First-principles data

DFT (r2SCAN) gives rhombohedral GaZn3TlO6 in No. 160 a magnetic moment of 0.00 μ_B/atom. When TiO2 (I41/amd) is measured, the size of the birefringence is 0.073 (anatase, at 589 nm, uniaxial negative) and the refractive index is 2.55 (anatase, visible). r2SCAN, of the electrons alone, at long wavelengths predicts that anatase titania has an optical birefringence of 0.089 and a refractive index of 2.452. r2SCAN, of the electrons alone, at long wavelengths predicts that LaDyO3 in Pnma has an optical birefringence of 0.061 and a refractive index of 2.071. HSE06, on the structure from r2SCAN gives tetragonal lithium scandium oxide (LiScO2) in No. 141 a HSE06 electronic dielectric constant of 3.70.